Computed values

Q: What does DD-r²SCANH give for SiSSe (Ima2) (at 2 GPa)?
A: The theoretical smallest direct gap is 4.207 eV.

Task: estimate the r2SCAN result for CaB₂Se₄ (Cccm, no. 66).
Answer: volume 21.1 Å³/atom

Q: What does r²SCAN50 give for In₅NP₂As₂ (R3m, no. 160) (-0.8% biaxial strain in the (0001) plane)?
A: The theoretical smallest direct gap is 1.391 eV, the energy relative to the unstrained cell is 1.552 meV/atom and the mean in-plane stress, positive in tension is -1.341 GPa.

Q: What does HISS give for CuYSn (P6₃mc, no. 186)?
A: The theoretical band gap is 0.00 eV.

Task: estimate the r2SCAN result for LuTa₂Ru₃ (P4/mmm, no. 123).
Answer: volume 16.5 Å³/atom

Task: estimate the r²SCAN+D3(BJ)-ATM result for Ba₃TiSn₂O₉ (P-3m1, no. 164).
Answer: mean electron mass 0.55 m_e

Q: What does HSE06 give for Sc₂GaN₃ (Cmcm, no. 63)?
A: The theoretical band gap is 1.75 eV.

Task: estimate the vdW-DF3-opt1 result for LaIr₂Al₃ (P6/mmm, no. 191).
Answer: volume 17.9 Å³/atom

Task: estimate the PBEsol result for Na₂PdS₂ (Immm, no. 71) (remark: without LO-TO splitting).
Answer: top optical phonon 326 cm-1

Q: What does r2SCAN give for TiNbAu (P4/nmm, no. 129) (at 8 GPa) (remark: without LO-TO splitting)?
A: The top optical phonon is 266 cm-1.

Task: estimate the r2SCAN result for Ba₂Zn₄Bi₃P (C222, no. 21) (+1.5% biaxial strain in the (001) plane) (remark: without LO-TO splitting).
Answer: top optical phonon 188 cm-1

Task: estimate the r2SCAN result for Zn₂N (Pnnm, no. 58).
Answer: density 6.603 g/cm³, mean distance to the nearest neighbour 2.089 Å, lattice constant a 4.627 Å, lattice constant b 5.002 Å, lattice constant c 3.147 Å and mean distance from the Zn site to its 3 nearest neighbours 2.110 Å

Task: estimate the HISS result for Ti₂NbCoIr₂Al₆ (Amm2, no. 38).
Answer: theoretical band gap 0.00 eV

Task: estimate the PBEsol result for ErFe₂Si₂ (I4/mmm, no. 139) (-1% biaxial strain in the (001) plane) (remark: doubtful).
Answer: lattice constant c 9.610 Å and strain normal to the (001) plane 0.493 %
Experiment gives unstrained ErFe2Si2 (ThCr2Si2 type, I4/mmm) a = 3.889, c = 9.899 Å.

Task: estimate the r2SCAN result for TiAgNiAl (F-43m, no. 216) (on the lattice of TiRhNiAl).
Answer: density of states within about 0.2 eV of the Fermi level 0.480 states/eV per atom, mean Fermi velocity 3.530 10⁵ m/s, largest spin moment on one atom 0.000 μB, Drude plasma energy (mean over directions) 3.497 eV and resistivity times mean free path, ρλ (mean over directions) 15.31 10⁻¹⁶ Ω m²

Q: What does PBEsol give for Ag₃Pt (I4/mmm, no. 139)?
A: The bulk modulus is 153 GPa.